Calculated properties

- α-cristobalite SiO₂(101) surface with 4.9 single silanol groups per nm², surface O atom (bonded to H and Si, and to Hf of the adsorbate; level with the adsorbate-free surface's top heavy atom) beside the adsorbed product of the step O-Hf(NEt2)3* + NH3 → O-Hf(NH2)(NEt2)2* + HNEt2 (earlier: Hf(NEt2)4 binds at O-H and loses NEt2 as HNEt2), coverage = 0.61/nm2: HSE06 ΔSCF on r2SCAN+rVV10 geometries (remark: its lab check passed, but had no case like this; the product may have lower forms) core-level O 1s binding energy (from the vacuum level of the adsorbate-free surface, calibrated to one measured line) 538.87 eV, core-level O 1s binding-energy shift (relative to the substrate's own line) 0.92 eV
- hydroxylated monoclinic HfO₂(1̄11) surface (2.3 terminal OH/nm², 2.3 bridging OH/nm²), surface O atom (bonded to 3 Hf, and to Hf of the adsorbate; 1.3 Å below the adsorbate-free surface's top heavy atom) beside the adsorbed product of the step O-Hf(NEt2)3* + H2O → O-Hf(NEt2)2(OH)* + HNEt2 (earlier: Hf(NEt2)4 binds at O-H and loses NEt2 as HNEt2), coverage = 0.76/nm2: HSE06 ΔSCF on r2SCAN+rVV10 geometries (remark: its lab check passed, but had no case like this; the product may have lower forms) core-level O 1s binding energy (from the vacuum level of the adsorbate-free surface, calibrated to one measured line) 535.12 eV, core-level O 1s binding-energy shift (relative to the substrate's own line) -0.08 eV
- amorphous Al2O3 with 7.2 F per nm², surface O atom (bonded to 3 Al; 2.4 Å below the adsorbate-free surface's top heavy atom) beside reacted AlMe3 (split into C2H6Al (on F) and CH3 (on Al)), coverage 0.90 per nm²: r2SCAN ΔSCF on r2SCAN+rVV10 geometries (remark: its lab check passed, but had no case like this; one small patch, and a learned potential made the glass; the surface is metastable, as it has a lower form; other products may be lower) core-level O 1s binding energy (from the vacuum level of the adsorbate-free surface, calibrated to one measured line) 537.82 eV, core-level O 1s binding-energy shift (relative to the substrate's own line) 0.10 eV, initial-state part of the O 1s shift (relative to the substrate's own line) -0.12 eV, final-state (screening) part of the O 1s shift (relative to the substrate's own line) 0.22 eV